compound	space group	system	functional	result	experiment
alpha-tin(II) selenide	Pnma	+2.4% shear strain between [100] and [010]	DD-RSH-CAM	computed direct gap Eg,dir 1.222 eV; median of the energy distribution of optical transitions 3.217 eV	unstrained SnSe (orthorhombic, Pnma): smallest direct gap 1.2 eV (300 K)
rhombohedral ZnGa2GeO6	R3	on the lattice of ZnIn2GeO6	HSE06 hybrid DFT	computed direct gap Eg,dir 3.205 eV	-
hexagonal CsAcTe2	P6_3/mmc	-	HSE06 hybrid DFT	computed direct gap Eg,dir 2.964 eV; arithmetic mean of the Voigt and Reuss shear moduli 12.92 GPa; aggregate Young's modulus Y (VRH) 32.75 GPa; elastic stiffness c11 41.44 GPa; elastic stiffness c12 15.88 GPa; elastic stiffness c13 14.63 GPa	-
monoclinic B6As5Sb	Pm	-	HSE06 hybrid DFT	computed direct gap Eg,dir 1.720 eV; median of the energy distribution of optical transitions 6.258 eV	-
K2CdH4	I4/mmm	-	GW (G₀W₀@PBEsol)	computed direct gap Eg,dir 4.056 eV	-
Pt2SSe3	-	sheet	HSE03	computed direct gap Eg,dir 2.150 eV	-
monoclinic ordered Rb0.4Na0.6Br	C2/m	-	B1WC	computed direct gap Eg,dir 5.096 eV	-
Sb2SeS2	-	sheet, -1.5% biaxial strain in its plane	r2SCAN meta-GGA	computed direct gap Eg,dir 1.526 eV	-
cubic ordered Ba0.25Ca0.75O	Pm-3m	-	HSE06 hybrid DFT	computed direct gap Eg,dir 3.865 eV; arithmetic mean of the Voigt and Reuss shear moduli 60.10 GPa; aggregate Young's modulus Y (VRH) 150.2 GPa; elastic stiffness c11 180.9 GPa; elastic stiffness c12 59.67 GPa; elastic stiffness c44 59.75 GPa	-
LiLa2O3H	Immm	+3% shear strain between [100] and [010]	HSE06 hybrid DFT	computed direct gap Eg,dir 4.008 eV; hole eff. mass (directional harmonic avg.) 0.893 m₀; strain energy 2.193 meV atom⁻¹; stress in shear 1.915 GPa	-
rhombohedral KIBr2	R-3m	-	PBE0-1/3+SOC	computed direct gap Eg,dir 4.204 eV	-
triclinic C18H12N4	P-1	at 0.5 GPa	HSE06+D3(BJ)	computed direct gap Eg,dir 2.120 eV	-